Computed values

With r2SCAN+rVV10, we obtain for monoclinic SnSeTe (space group C2/m) (in the unit cell of PtSeTe) an average DOS within approximately ±0.2 eV of the Fermi level of 0.272 states/eV per atom, a shear modulus (VRH average) of 20.38 GPa, a Hill Young's modulus EH of 57.81 GPa and a VRH Poisson's ratio of 0.418.
With PBEsol+D3(BJ), we obtain for orthorhombic Hg₇Cu (space group Fmmm) an average DOS within approximately ±0.2 eV of the Fermi level of 0.329 states/eV per atom.